Relaxed structures from a DFT study of these cases:
- an N vacancy with added 2 H near the interface of Si3N4 on the polar faces of GaN
- an N vacancy near the interface of Si3N4 on the polar faces of GaN

They can include metastable forms and reference structures, such as a clean host or a free molecule. Learned potentials proposed many of the starting structures, and made any amorphous part.

A periodic cell (Ga75H23N145Si50, charge +5), relaxed in r2SCAN:
293
Lattice="11.4786 0 0 -0.4415 11.4701 0 -0.2932 -0.2245 23.9293" pbc="T T T"
H 7.237 10.269 0.04
N 10.193 1.209 0.467
N 0.061 6.593 0.546
N 9.21 4.384 0.701
N 1.718 0.414 0.82
N 7.019 1.944 0.777
N 3.878 2.695 0.85
N 0.794 3.544 0.846
N 6.15 4.96 0.781
N 3.078 5.758 0.826
N 2.19 8.839 0.845
N 10.568 9.616 0.789
N 4.336 11.063 0.81
N 8.327 7.336 0.928
N 5.288 8.059 0.906
N 7.443 10.382 1.02
Ga 8.753 2.478 1.291
Ga 9.261 10.945 1.345
Ga 0.441 1.65 1.393
Ga 5.727 3.144 1.443
Ga 4.759 6.249 1.438
Ga 1.817 7.011 1.387
Ga 10.155 7.828 1.368
Ga 0.869 10.172 1.406
Ga 6.57 0.263 1.487
Ga 3.389 0.883 1.485
Ga 2.619 4.078 1.483
Ga 10.978 4.842 1.452
Ga 7.869 5.548 1.485
Ga 3.938 9.309 1.525
Ga 7.018 8.592 1.584
N 0.376 1.735 3.347
N 8.81 2.5 3.281
N 10.123 7.839 3.315
N 9.236 10.932 3.307
N 6.551 0.195 3.42
N 3.488 0.944 3.417
N 5.673 3.254 3.382
N 2.588 4 3.413
N 10.984 4.823 3.354
N 7.889 5.544 3.391
N 4.823 6.31 3.392
N 1.708 7.081 3.355
N 3.924 9.359 3.431
N 0.832 10.122 3.369
N 7.018 8.605 3.478
Ga 1.697 0.445 4.007
Ga 10.109 1.233 3.998
Ga 7.028 1.995 3.984
Ga 3.915 2.733 4.038
Ga 0.822 3.504 4.01
Ga 9.225 4.265 3.997
Ga 6.114 5.029 4.03
Ga 3.036 5.803 4.002
Ga -0.036 6.597 4.025
Ga 8.368 7.33 4.027
Ga 2.133 8.856 4.029
Ga 10.549 9.642 3.981
Ga 7.473 10.421 4.018
Ga 5.242 8.077 4.069
Ga 4.356 11.154 4.067
N 7.013 2.001 5.945
N 9.221 4.285 5.944
N 10.538 9.654 5.939
N 1.694 0.468 5.974
N 10.102 1.237 5.959
N 3.905 2.755 5.987
N 0.815 3.521 5.964
N 6.119 5.045 5.971
N 3.024 5.814 5.96
N -0.061 6.588 5.971
N 8.351 7.352 5.965
N 5.231 8.104 6.002
N 2.132 8.88 5.978
N 7.463 10.423 5.968
N 4.344 11.17 6.011
Ga 6.564 0.22 6.581
Ga 3.449 0.982 6.617
Ga 0.386 1.745 6.621
Ga 8.772 2.504 6.581
Ga 5.674 3.259 6.586
Ga 2.578 4.035 6.598
Ga 10.984 4.797 6.594
Ga 7.89 5.563 6.559
Ga 4.784 6.31 6.595
Ga 1.713 7.093 6.593
Ga 10.11 7.886 6.593
Ga 7.011 8.631 6.563
Ga 3.895 9.379 6.599
Ga 0.815 10.162 6.61
Ga 9.23 10.925 6.593
N 8.757 2.519 8.54
N 5.656 3.269 8.548
N 7.877 5.59 8.507
N 1.706 7.105 8.545
N 6.994 8.647 8.521
N 6.543 0.22 8.552
N 3.44 1 8.594
N 0.391 1.755 8.607
N 2.568 4.046 8.566
N 10.984 4.808 8.56
N 4.776 6.316 8.553
N 10.105 7.924 8.555
N 3.882 9.377 8.555
N 0.819 10.176 8.594
N 9.227 10.94 8.561
Ga 6.988 2.011 9.146
Ga 9.194 4.319 9.117
Ga 6.121 5.052 9.127
Ga -0.064 6.618 9.128
Ga 8.334 7.376 9.093
Ga 5.226 8.107 9.099
Ga 7.454 10.429 9.115
Ga 4.315 11.165 9.12
Ga 10.089 1.261 9.176
Ga 3.887 2.792 9.195
Ga 0.83 3.539 9.237
Ga 3.003 5.822 9.188
Ga 2.119 8.876 9.193
Ga 10.548 9.7 9.243
Ga 1.696 0.47 9.261
N 8.328 7.42 11.045
N 10.069 1.292 11.133
N 6.966 2.001 11.125
N 9.16 4.366 11.063
N 6.121 5.047 11.094
N -0.09 6.659 11.066
N 5.237 8.097 11.077
N 7.447 10.439 11.1
N 4.271 11.124 11.091
N 3.875 2.818 11.198
N 2.993 5.834 11.158
N 2.119 8.852 11.176
N 1.719 0.465 11.308
N 0.817 3.566 11.26
N 10.561 9.771 11.302
Ga 6.487 0.195 11.597
Ga 10.926 4.884 11.62
Ga 6.99 8.652 11.56
Ga 3.505 1.012 11.715
Ga 8.745 2.581 11.674
Ga 5.669 3.287 11.72
Ga 7.847 5.664 11.672
Ga 4.779 6.304 11.662
Ga 10.081 7.942 11.699
Ga 3.894 9.316 11.671
Ga 1.649 7.067 11.785
Ga 9.156 11.036 11.784
Ga 0.342 1.761 11.866
Ga 2.57 4.106 11.95
Ga 0.915 10.13 11.975
H 0.2 1.594 13.417
N 6.226 -0.054 13.471
H 4.166 1.252 13.456
N 8.774 2.926 13.556
N 10.68 5.193 13.567
N 7.995 5.884 13.633
N 5.022 6.217 13.591
N 9.967 7.88 13.627
N 1.352 7.075 13.739
N 6.969 8.633 13.654
N 3.995 8.702 13.742
N 5.603 3.242 13.811
N 8.962 -0.099 13.866
N 2.92 4.381 13.878
H -0.119 4.538 13.97
Si 9.012 4.582 14.047
N 1.586 9.763 14.007
H 6.567 3.499 14.052
H 4.112 9.667 14.062
Si -0.285 6.822 14.197
Si 8.393 7.492 14.151
Si 5.426 7.734 14.183
Si 6.998 10.466 14.175
Si 5.598 1.357 14.309
Si 4.561 4.725 14.311
H 0.474 2.758 14.412
H 9.308 10.955 14.411
Si 2.343 8.261 14.477
Si 8.705 1.608 14.665
N 0.541 3.413 15.206
Si 0.882 10.489 15.302
N 7.116 1.513 15.384
Si 2.163 3.983 15.367
H 4.114 11.011 15.44
N 1.591 0.701 15.553
N 10.65 10.658 15.65
N 9.095 4.314 15.712
N 4.735 0.475 15.814
N 10.042 1.777 15.813
N 3.366 2.826 15.905
N 5.578 7.725 15.93
N 8.361 7.911 15.866
N 6.702 10.306 15.881
N 10.998 6.768 15.956
Si 10.495 3.405 16.091
N 4.686 5.057 16.053
Si -0.097 0.812 16.224
N 2.826 7.795 16.22
Si 3.046 1.238 16.277
H 8.986 5.107 16.327
Si 6.906 8.684 16.421
Si 6.558 0.378 16.542
Si 4.296 6.755 16.555
N 1.858 5.159 16.719
Si 9.739 7.596 16.832
N 1.129 9.703 16.911
Si 4.471 3.561 16.992
Si 0.288 5.663 17.073
Si -0.483 10.204 17.277
H 6.589 2.698 17.417
N 5.634 2.415 17.633
N 10.911 4.162 17.551
Si 1.828 8.352 17.608
N 2.721 1.17 17.931
H 6.799 6.098 17.852
N 10.133 8.94 17.932
N -0.133 0.338 17.973
N 9.373 6.458 18.057
H 2.222 0.351 18.242
N 7.037 0.364 18.209
Si 2.72 5.278 18.233
N 3.978 6.469 18.221
H 8.216 8.611 18.183
N 7.218 8.884 18.166
N 3.45 3.814 18.332
N 0.625 6.924 18.387
Si 7.93 5.967 18.795
Si 2.699 2.472 19.013
Si 9.993 3.864 18.996
Si 7.45 10.57 18.962
Si 5.804 1.354 19.163
N 9.659 2.199 19.188
N 8.331 4.412 19.325
Si 10.572 6.568 19.304
N 2.134 8.665 19.366
Si 10.457 0.712 19.453
H 8.682 2.115 19.455
N 9.056 10.711 19.549
Si 10.149 9.311 19.688
Si 4.683 6.332 19.776
Si 6.643 8.215 19.833
N 5.027 -0.14 19.879
N 10.947 5.012 19.918
N 1.304 2.867 19.972
N 2.283 5.596 19.955
N 3.993 2.136 20.073
Si 1.571 7.181 20.075
N 5.515 4.876 20.16
N 7.568 6.881 20.227
N 5.018 7.969 20.216
N 9.96 7.766 20.324
N 6.721 9.851 20.326
N 6.455 2.475 20.356
N 2.199 0.267 20.496
Si 7.175 4.008 20.504
Si 1.783 10.008 20.538
Si 0.983 4.476 20.585
N 0.046 9.848 20.582
Si 3.841 0.596 20.845
Si 4.932 3.33 20.769
Si 4.849 9.797 20.813
Si 1.165 1.491 21.13
H -0.301 10.679 21.102
N 11.04 0.847 21.196
Si 8.775 7.343 21.511
N 0.776 7.292 21.624
H 0.33 8.214 21.63
N 3.212 9.88 21.616
Si 7.316 10.126 21.978
N 8.388 0.298 22.178
N 7.393 4.291 22.2
N 0.754 4.752 22.269
N 9.59 5.979 22.339
N 8.231 8.734 22.268
N 4.526 3.621 22.389
N 5.574 10.131 22.405
N 4.139 0.901 22.488
N 10.15 2.993 22.514
H 7.611 0.814 22.619
Si 9.842 1.221 22.578
N 1.73 2.257 22.553
H 5.509 6.079 22.55
Si -0.141 6.163 22.709
Si 9.002 4.349 22.881
Si 5.801 4.695 22.99
Si 4.11 10.806 23.024
Si 3.468 2.366 23.078
Si 0.413 3.293 23.074
H 10.223 9.394 23.698
H 7.959 7.247 23.85
H 5.027 7.884 23.817
H 1.961 8.616 23.755

A periodic cell (Ga75H23N145Si50, charge +3), relaxed in HSE06:
293
Lattice="11.4786 0 0 -0.4415 11.4701 0 -0.2932 -0.2245 23.9293" pbc="T T T"
H 7.224 10.307 0.043
N 10.185 1.206 0.476
N -0.009 6.579 0.581
N 9.155 4.382 0.677
N 6.998 1.955 0.81
N 6.13 4.993 0.773
N 2.167 8.836 0.848
N 10.549 9.613 0.804
N 4.338 11.083 0.824
N 1.705 0.41 0.856
N 3.832 2.7 0.88
N 0.747 3.527 0.877
N 3.045 5.76 0.866
N 8.304 7.35 0.942
N 5.265 8.072 0.909
N 7.429 10.393 1.025
Ga 8.742 2.482 1.272
Ga 9.247 10.951 1.343
Ga 0.418 1.642 1.406
Ga 5.698 3.168 1.42
Ga 10.925 4.836 1.445
Ga 4.735 6.257 1.436
Ga 1.769 7.006 1.377
Ga 10.127 7.829 1.384
Ga 0.847 10.167 1.412
Ga 6.564 0.273 1.502
Ga 3.377 0.89 1.494
Ga 2.572 4.077 1.491
Ga 7.844 5.558 1.475
Ga 3.915 9.323 1.512
Ga 7.001 8.607 1.578
N 8.803 2.504 3.277
N 10.108 7.845 3.331
N 9.228 10.935 3.311
N 6.546 0.2 3.433
N 3.481 0.947 3.427
N 0.365 1.732 3.362
N 5.661 3.264 3.373
N 2.569 4.003 3.423
N 10.962 4.823 3.354
N 7.878 5.549 3.387
N 4.812 6.318 3.393
N 1.69 7.085 3.356
N 3.913 9.364 3.423
N 0.822 10.122 3.376
N 7.007 8.613 3.475
Ga 1.69 0.447 4.006
Ga 10.097 1.237 4
Ga 7.02 2.007 3.971
Ga 3.908 2.74 4.031
Ga 0.804 3.506 4.009
Ga 9.209 4.267 3.994
Ga 6.106 5.034 4.023
Ga 3.023 5.807 3.99
Ga -0.052 6.595 4.022
Ga 8.354 7.333 4.024
Ga 2.125 8.857 4.025
Ga 10.539 9.646 3.984
Ga 7.468 10.425 4.018
Ga 5.234 8.084 4.061
Ga 4.351 11.157 4.065
N 7.017 2.008 5.936
N 9.219 4.288 5.94
N 10.54 9.659 5.939
N 1.697 0.471 5.971
N 10.102 1.242 5.959
N 3.911 2.76 5.979
N 0.814 3.523 5.961
N 6.125 5.049 5.963
N 3.028 5.817 5.95
N -0.062 6.589 5.967
N 8.351 7.353 5.962
N 5.237 8.108 5.993
N 2.138 8.883 5.972
N 7.468 10.427 5.966
N 4.351 11.173 6.005
Ga 6.572 0.229 6.576
Ga 3.455 0.985 6.608
Ga 0.389 1.747 6.619
Ga 8.774 2.51 6.582
Ga 5.68 3.264 6.582
Ga 2.581 4.036 6.588
Ga 10.982 4.796 6.588
Ga 7.893 5.566 6.562
Ga 4.792 6.312 6.583
Ga 1.716 7.093 6.581
Ga 10.11 7.889 6.586
Ga 7.017 8.636 6.56
Ga 3.903 9.383 6.592
Ga 0.82 10.165 6.606
Ga 9.234 10.931 6.594
N 6.565 0.23 8.541
N 8.773 2.527 8.537
N 5.676 3.275 8.539
N 10.992 4.804 8.546
N 7.894 5.592 8.508
N 4.8 6.315 8.535
N 1.72 7.104 8.528
N 10.117 7.928 8.539
N 7.018 8.652 8.512
N 3.908 9.381 8.539
N 3.46 1.001 8.571
N 0.405 1.757 8.598
N 2.584 4.043 8.552
N 0.834 10.179 8.583
N 9.244 10.946 8.555
Ga 9.209 4.323 9.133
Ga 6.141 5.053 9.138
Ga -0.058 6.614 9.103
Ga 8.353 7.377 9.1
Ga 5.253 8.106 9.089
Ga 7.471 10.436 9.116
Ga 4.338 11.174 9.113
Ga 10.103 1.267 9.177
Ga 7.006 2.02 9.152
Ga 3.909 2.788 9.189
Ga 0.843 3.543 9.23
Ga 3.028 5.821 9.162
Ga 2.143 8.879 9.168
Ga 10.562 9.701 9.24
Ga 1.722 0.476 9.252
N -0.084 6.649 11.027
N 8.362 7.418 11.043
N 5.284 8.091 11.046
N 10.089 1.301 11.127
N 6.999 2.018 11.123
N 9.187 4.371 11.077
N 6.154 5.046 11.1
N 3.029 5.834 11.117
N 2.164 8.852 11.134
N 7.478 10.45 11.088
N 4.311 11.136 11.067
N 3.912 2.809 11.168
N 0.84 3.571 11.243
N 1.759 0.474 11.269
N 10.584 9.77 11.282
Ga 6.52 0.213 11.601
Ga 10.952 4.889 11.645
Ga 7.032 8.658 11.57
Ga 3.952 9.329 11.633
Ga 8.772 2.591 11.707
Ga 5.69 3.285 11.742
Ga 7.877 5.673 11.708
Ga 4.81 6.308 11.661
Ga 1.658 7.057 11.696
Ga 10.117 7.935 11.711
Ga 3.546 1.011 11.755
Ga 0.375 1.758 11.839
Ga 9.185 11.045 11.79
Ga 2.612 4.1 11.905
Ga 0.948 10.138 11.921
H 4.126 1.206 13.421
H 0.228 1.536 13.385
N 6.286 -0.012 13.459
N 8.818 2.939 13.59
N 10.725 5.201 13.588
N 5.043 6.224 13.582
N 1.358 7.093 13.621
N 10.029 7.872 13.626
N 7.038 8.655 13.606
N 4.074 8.765 13.632
N 8.046 5.902 13.665
N 5.616 3.232 13.829
N 2.967 4.344 13.797
N 9.022 -0.088 13.863
N 1.616 9.812 13.877
H -0.095 4.528 14.004
H 4.165 9.709 14.028
H 6.585 3.462 14.066
Si 9.064 4.598 14.09
Si -0.235 6.824 14.248
Si 8.457 7.523 14.183
Si 5.473 7.747 14.171
Si 2.384 8.288 14.22
Si 7.044 10.476 14.15
Si 4.575 4.723 14.307
Si 5.613 1.328 14.39
H 0.478 2.669 14.433
H 9.354 10.955 14.41
Si 8.757 1.618 14.709
N 0.556 3.396 15.149
Si 0.986 10.617 15.173
Si 2.163 3.974 15.267
N 7.167 1.51 15.413
N 1.665 0.799 15.507
N 10.796 10.647 15.663
N 4.808 0.575 15.834
N 9.169 4.327 15.751
N 2.937 7.79 15.847
N 6.763 10.296 15.836
N 10.112 1.78 15.851
N 3.348 2.877 15.921
N 5.787 7.732 15.857
N 8.502 7.977 15.877
N -0.391 6.791 16.017
Si 10.58 3.43 16.123
N 4.62 5.092 16.066
Si -0.013 0.815 16.25
H 5.779 6.767 16.187
Si 3.175 1.25 16.267
H 9.093 5.123 16.37
N 1.918 5.323 16.371
Si 6.521 0.306 16.472
Si 7.051 8.719 16.452
Si 3.358 6.212 16.606
N 1.453 9.923 16.782
Si 9.835 7.619 16.902
Si 4.385 3.613 17.049
Si 2.746 8.966 16.998
H 6.456 2.603 17.161
Si 0.455 5.722 17.18
Si -0.221 10.193 17.275
N 11.024 4.19 17.579
N 5.613 2.588 17.736
H 6.729 6.144 17.838
N 2.766 1.273 17.933
N 10.437 8.916 17.939
N 0.003 0.314 17.98
N 7.071 0.394 18.148
N 9.336 6.46 18.072
N 7.118 8.98 18.134
H 2.309 0.452 18.298
N 3.323 3.983 18.334
N 3.789 6.604 18.281
H 8.725 1.99 18.73
N 0.562 6.697 18.651
Si 7.858 6.014 18.776
Si 3.601 8.168 18.907
Si 7.509 10.548 18.867
Si 2.62 2.593 19.001
Si 9.97 3.85 18.984
Si 5.926 1.402 19.083
N 9.66 2.164 19.086
N 8.241 4.419 19.267
Si 10.492 0.702 19.42
Si 3.781 5.22 19.395
Si 10.499 6.457 19.37
N 9.121 10.691 19.462
Si 10.199 9.267 19.643
Si 6.669 8.332 19.65
N 5.015 0.028 19.847
N 2.235 8.5 19.855
N 1.173 2.835 19.952
N 4.922 8.397 20.033
N 5.301 4.724 20.131
N 10.795 4.894 20.061
N 3.728 2.261 20.244
N 7.409 6.936 20.223
Si 1.474 6.984 20.167
N 2.331 5.496 20.342
N 9.868 7.746 20.302
N 6.782 9.949 20.317
N 6.414 2.405 20.411
Si 7.035 4.016 20.407
N 2.166 0.209 20.551
Si 0.917 4.428 20.646
N 0.042 9.788 20.667
H 4.703 7.741 20.792
Si 1.782 9.96 20.765
Si 4.988 10.111 20.824
Si 3.777 0.671 20.854
Si 4.905 3.205 20.895
Si 1.146 1.491 21.118
H -0.328 10.64 21.121
N 11.022 0.853 21.183
Si 8.681 7.365 21.482
H 0.148 8.132 21.606
N 0.604 7.222 21.68
N 3.317 10.01 21.699
Si 7.387 10.163 21.957
N 7.305 4.308 22.131
N 8.427 0.314 22.178
N 0.628 4.724 22.34
N 8.216 8.748 22.306
N 9.464 5.992 22.369
N 5.66 10.291 22.419
N 4.131 0.965 22.506
N 10.08 2.975 22.54
N 4.523 3.607 22.494
H 5.437 6.107 22.532
H 7.624 0.832 22.552
Si 9.844 1.23 22.557
N 1.672 2.262 22.569
Si -0.268 6.134 22.732
Si 8.914 4.346 22.837
Si 5.762 4.726 22.97
Si 4.15 10.892 23.041
Si 3.41 2.395 23.102
Si 0.335 3.269 23.103
H 10.198 9.378 23.715
H 5.01 7.881 23.823
H 1.924 8.605 23.761
H 7.969 7.26 23.863

A periodic cell (Ga75H23N145Si50, charge +2, net moment 1 μB), relaxed in HSE06:
293
Lattice="11.4786 0 0 -0.4415 11.4701 0 -0.2932 -0.2245 23.9293" pbc="T T T"
H 7.21 10.31 0.036
N 10.174 1.206 0.478
N -0.021 6.58 0.574
N 9.145 4.382 0.677
N 6.988 1.957 0.82
N 6.12 4.993 0.774
N 2.157 8.834 0.84
N 10.537 9.613 0.799
N 4.329 11.077 0.812
N 1.693 0.41 0.862
N 3.82 2.7 0.878
N 0.734 3.528 0.873
N 3.034 5.758 0.874
N 8.294 7.349 0.939
N 5.254 8.069 0.897
N 7.416 10.394 1.02
Ga 8.734 2.482 1.263
Ga 9.234 10.951 1.331
Ga 0.407 1.645 1.398
Ga 5.685 3.171 1.409
Ga 10.915 4.839 1.434
Ga 4.728 6.256 1.423
Ga 1.755 7.006 1.363
Ga 10.116 7.827 1.373
Ga 0.837 10.164 1.399
Ga 6.546 0.27 1.487
Ga 3.375 0.884 1.476
Ga 2.56 4.072 1.483
Ga 7.833 5.557 1.467
Ga 3.908 9.322 1.497
Ga 6.989 8.607 1.563
N 8.797 2.503 3.276
N 10.955 4.822 3.349
N 1.681 7.083 3.349
N 10.1 7.843 3.325
N 9.22 10.933 3.306
N 6.538 0.198 3.425
N 3.476 0.944 3.418
N 0.358 1.731 3.359
N 5.653 3.264 3.37
N 2.561 4 3.42
N 7.872 5.548 3.384
N 4.806 6.316 3.388
N 3.906 9.361 3.414
N 0.814 10.118 3.369
N 6.999 8.611 3.466
Ga 1.685 0.444 3.991
Ga 10.089 1.235 3.992
Ga 7.013 2.005 3.957
Ga 3.901 2.736 4.021
Ga 0.796 3.505 4.002
Ga 9.202 4.266 3.987
Ga 6.098 5.032 4.015
Ga 3.016 5.805 3.976
Ga -0.059 6.593 4.014
Ga 8.346 7.332 4.015
Ga 2.118 8.854 4.014
Ga 10.531 9.643 3.975
Ga 7.46 10.423 4.007
Ga 5.226 8.082 4.051
Ga 4.344 11.154 4.054
N 7.013 2.006 5.929
N 9.215 4.286 5.936
N 3.024 5.813 5.943
N 10.536 9.655 5.933
N 1.693 0.467 5.961
N 10.099 1.238 5.955
N 3.907 2.756 5.973
N 0.81 3.52 5.956
N 6.121 5.046 5.958
N -0.066 6.585 5.962
N 8.347 7.351 5.955
N 5.233 8.105 5.986
N 2.134 8.879 5.965
N 7.464 10.424 5.959
N 4.348 11.17 5.997
Ga 6.567 0.226 6.567
Ga 3.452 0.981 6.599
Ga 0.387 1.743 6.612
Ga 8.77 2.507 6.574
Ga 5.676 3.261 6.574
Ga 2.578 4.033 6.582
Ga 10.979 4.793 6.583
Ga 7.888 5.563 6.556
Ga 4.787 6.309 6.576
Ga 1.713 7.089 6.573
Ga 10.106 7.886 6.579
Ga 7.013 8.633 6.553
Ga 3.9 9.38 6.585
Ga 0.817 10.162 6.598
Ga 9.23 10.927 6.587
N 6.564 0.227 8.534
N 8.774 2.524 8.531
N 5.674 3.271 8.532
N 2.583 4.038 8.546
N 10.993 4.799 8.542
N 7.893 5.588 8.503
N 4.799 6.311 8.528
N 1.72 7.097 8.521
N 10.116 7.923 8.535
N 7.017 8.649 8.505
N 3.907 9.378 8.531
N 9.242 10.941 8.55
N 3.46 0.996 8.56
N 0.407 1.751 8.592
N 0.833 10.173 8.574
Ga 7.006 2.018 9.144
Ga 9.209 4.319 9.129
Ga 6.139 5.049 9.134
Ga -0.057 6.61 9.1
Ga 8.351 7.374 9.096
Ga 5.251 8.102 9.084
Ga 7.469 10.433 9.113
Ga 4.336 11.171 9.114
Ga 10.105 1.262 9.171
Ga 3.907 2.78 9.188
Ga 0.844 3.537 9.227
Ga 3.028 5.815 9.161
Ga 2.144 8.873 9.162
Ga 10.563 9.697 9.235
Ga 1.726 0.469 9.25
N -0.08 6.641 11.023
N 8.362 7.414 11.039
N 5.285 8.086 11.037
N 10.095 1.295 11.121
N 7.004 2.02 11.113
N 9.193 4.368 11.072
N 6.155 5.042 11.097
N 3.032 5.828 11.115
N 2.167 8.843 11.123
N 7.477 10.449 11.085
N 4.314 11.133 11.061
N 3.912 2.801 11.158
N 0.844 3.562 11.242
N 1.763 0.461 11.256
N 10.585 9.762 11.274
Ga 6.518 0.217 11.595
Ga 10.959 4.882 11.646
Ga 7.031 8.656 11.57
Ga 3.954 9.327 11.63
Ga 8.778 2.586 11.7
Ga 5.685 3.279 11.733
Ga 7.88 5.667 11.706
Ga 4.813 6.306 11.664
Ga 1.662 7.052 11.701
Ga 10.119 7.928 11.707
Ga 3.546 1.004 11.799
Ga 0.386 1.742 11.832
Ga 9.187 11.039 11.788
Ga 2.62 4.091 11.909
Ga 0.954 10.126 11.917
H 4.026 1.168 13.4
H 0.259 1.503 13.383
N 6.312 0.036 13.459
N 8.847 2.931 13.581
N 10.739 5.192 13.593
N 5.051 6.227 13.583
N 1.369 7.071 13.623
N 10.034 7.862 13.619
N 7.039 8.661 13.599
N 4.079 8.775 13.612
N 8.058 5.892 13.658
N 5.628 3.226 13.83
N 2.971 4.336 13.8
N 9.042 -0.092 13.85
N 1.592 9.767 13.863
H 6.596 3.482 14.048
H -0.08 4.518 14.005
H 4.154 9.709 14.034
Si 9.079 4.59 14.088
Si 7.052 10.49 14.148
Si -0.226 6.819 14.25
Si 8.458 7.519 14.179
Si 5.469 7.756 14.177
Si 2.408 8.256 14.242
Si 4.568 4.736 14.324
Si 5.704 1.376 14.429
H 0.489 2.644 14.43
H 9.365 10.943 14.405
Si 8.802 1.612 14.707
N 0.574 3.358 15.158
Si 0.949 10.529 15.173
Si 2.17 3.97 15.28
N 7.229 1.524 15.432
N 1.726 0.667 15.599
N 9.185 4.313 15.745
N 10.766 10.649 15.666
N 4.873 0.643 15.828
N 2.951 7.799 15.85
N 6.788 10.314 15.83
N 10.147 1.766 15.851
N 3.34 2.866 15.935
N 5.784 7.765 15.857
N 8.495 7.97 15.863
N -0.387 6.815 16.024
Si 10.595 3.418 16.13
N 4.595 5.099 16.071
H 5.725 6.816 16.223
Si 0.026 0.808 16.262
Si 3.231 1.233 16.289
H 9.085 5.094 16.381
N 1.897 5.317 16.367
Si 6.563 0.321 16.494
Si 7.059 8.736 16.462
Si 3.319 6.247 16.618
H 1.009 8.605 16.623
N 1.315 9.585 16.742
Si 9.8 7.604 16.912
Si 3.115 9.217 16.86
Si 4.378 3.622 17.066
H 6.475 2.647 17.217
Si 0.447 5.717 17.192
Si -0.319 10.195 17.296
N 11.019 4.186 17.582
N 5.611 2.597 17.755
H 6.718 6.136 17.826
N 10.358 8.914 17.949
N 0.018 0.309 17.989
N 2.807 1.272 17.951
N 9.321 6.437 18.068
N 7.17 8.975 18.129
N 7.087 0.394 18.165
N 3.749 6.615 18.274
H 2.405 0.446 18.366
N 3.322 3.992 18.351
N 0.535 6.698 18.646
H 8.712 1.979 18.758
Si 7.833 6.027 18.786
Si 3.601 8.214 18.885
Si 7.512 10.525 18.883
Si 2.63 2.6 19.019
Si 9.949 3.854 18.988
Si 5.927 1.388 19.108
N 9.658 2.163 19.077
N 8.224 4.424 19.27
Si 10.488 0.707 19.44
Si 3.775 5.259 19.398
Si 10.482 6.454 19.374
N 9.126 10.705 19.471
Si 6.556 8.331 19.628
Si 10.168 9.265 19.669
N 2.183 8.535 19.798
N 5.022 0.044 19.867
N 1.164 2.841 19.947
N 4.888 8.502 19.903
N 5.29 4.719 20.136
N 10.78 4.892 20.062
Si 1.476 7.013 20.149
N 7.377 6.952 20.208
N 3.701 2.261 20.283
N 2.31 5.51 20.336
N 9.846 7.738 20.305
N 6.8 9.934 20.322
N 6.409 2.41 20.423
Si 7.01 4.03 20.407
N 2.148 0.214 20.531
Si 0.913 4.441 20.636
N 0.012 9.791 20.684
Si 1.761 9.957 20.744
Si 4.958 10.034 20.774
Si 3.771 0.648 20.866
Si 4.893 3.204 20.899
Si 1.146 1.498 21.112
H -0.352 10.642 21.138
N 11.016 0.867 21.189
Si 8.636 7.369 21.469
H 0.131 8.137 21.6
N 0.59 7.228 21.669
N 3.279 10.036 21.683
Si 7.36 10.144 21.952
N 7.293 4.312 22.136
N 8.415 0.302 22.181
N 0.613 4.727 22.335
N 8.215 8.745 22.332
N 9.445 5.993 22.365
N 5.634 10.264 22.4
H 7.604 0.833 22.51
N 4.118 0.961 22.52
N 10.063 2.975 22.544
N 4.517 3.608 22.503
H 5.425 6.115 22.535
Si 9.826 1.229 22.551
N 1.66 2.264 22.571
Si -0.285 6.14 22.712
Si 8.899 4.351 22.831
Si 5.749 4.738 22.963
Si 4.141 10.875 23.014
Si 3.404 2.394 23.094
Si 0.321 3.271 23.094
H 10.174 9.371 23.71
H 4.997 7.88 23.809
H 1.916 8.605 23.751
H 7.963 7.268 23.859
